Computed values

| Compound | Symmetry | Case | Functional | Result | experiment |
|---|---|---|---|---|---|
| CoNiNa₂O₄ | P2/c | (121) facet | r2SCAN | surface formation energy 0.75 J m⁻² | - |
| Y₂Gd₃CaKO₅Cl₆ | P31m | - | r2SCAN | V/N 23.5 Å^3/atom | - |
| WLiSbO₆ | P312 | - | r2SCAN | net spin moment 0.00 μ_B/atom | - |
| KNaHgSn | P21/m | (10-1) surface | r2SCAN+rVV10 | electron work function 2.29 eV | - |
| BiLiS₂ | P-3m1 | - | HSE06 with spin-orbit coupling | calculated electronic band gap 0.61 eV | - |
| tetrairon nitride (Fe₄N) | Cmce | - | PBEsol | site magnetic moment (max.) 2.92 μB; saturation magnetization 1.81 T; unsigned degree of spin polarisation at E_F 28 %; energy of the lowest non-ferromagnetic order relative to the ferromagnetic state 8 meV per magnetic atom | Fe4N (γ', Pm-3m): ordered moment 2.01 μB (for Fe, Fe(II) face-centre site, neutron or hyperfine field); Fe4N (γ′, antiperovskite, Pm-3m): saturation magnetisation 1.81 T (298 K) |
| VIn₂FeO₆ | Pca2₁ | - | r2SCAN+U | V/N 11.9 Å^3/atom | - |
| Cr₂MgC | P6₃/mmc | double counting: fixed, bands: pbesol, kelvin: 600 | PBEsol+DMFT at 600 K with a fixed double counting, paramagnetic | paramagnetic DMFT band gap 0.0 eV; m*/m_band (DMFT) 1.47; Sommerfeld constant per formula unit calculated within DMFT 20.1 mJ/(mol K²); largest persistent on-site moment along one axis in the paramagnetic DMFT solution 0.48 μB; maximum instantaneous local moment along a single axis (DMFT) 2.02 μB | - |
| TeS₇ | P2₁2₁2₁ | light: 450, lifetime: 1, gap: HSE06, bands: semilocal | HSE06, with r2SCAN's spin-orbit correction | calculated bandgap of the PV cell absorber 2.55 eV | - |
| Nb₂SnO₅ | P1 | - | r2SCAN+rVV10 | net spin moment 0.00 μ_B/atom | - |
| TiCuTeO₅ | P2₁/c | - | r2SCAN+rVV10 | V/N 11.5 Å^3/atom | - |
| Mn₂WNb | Fm-3m | (331) facet, non-spin-polarized | r2SCAN | surface formation energy 3.02 J m⁻² | - |
| ZrB₈ | Cm | - | r2SCAN | formation energy per atom -0.24 eV/atom | - |
| ZrPrCl₇ | Pc | - | r2SCAN+rVV10 | formation energy per atom -2.40 eV/atom | - |
| RuLiGe | Cmcm | - | r2SCAN+DMFT at 600 K with a fixed double counting, paramagnetic | paramagnetic DMFT band gap 0.0 eV; m*/m_band (DMFT) 1.11; Sommerfeld constant per formula unit calculated within DMFT 2.3 mJ/(mol K²); maximum instantaneous local moment along a single axis (DMFT) 1.42 μB; largest persistent on-site moment along one axis in the paramagnetic DMFT solution 0.06 μB | - |
| Al₂Mn₄NbHf | P4/mmm | (112) facet | r2SCAN | surface formation energy 1.76 J m⁻² | - |
| CoCuO₂ | C2/m | - | r2SCAN+U | bulk modulus 163 GPa | - |
| NiScRhO5 | P21/c | - | r2SCAN+U | net spin moment 0.00 μ_B/atom | - |
| Ni₃CuO₄ | Cmmm | - | r2SCAN+U | bulk modulus 195 GPa | - |
| CoCuB₂O₅ | P2₁/c | - | r2SCAN+U | V/N 10.0 Å^3/atom | - |
| TiMnCaN₃ | C2/c | - | r2SCAN | formation energy per atom -1.30 eV/atom | - |
| Ga₃CrNb₆N₂ | R32 | double counting: fixed, bands: r2scan, kelvin: 600 | r2SCAN+DMFT at 600 K with a fixed double counting | percentage of magnetic-ion-derived states at the poorer edge of the DMFT gap E_g, reported as 0 if E_g is zero or set by a wide band 0.00 % | - |
| Lu2CuO4 | I4/mmm | - | r2SCAN+U | net magnetization per magnetic atom after relaxation of the spin directions 0.00 μB | - |
| Zr2BiS | R-3m | - | r2SCAN | V/N 21.8 Å^3/atom | - |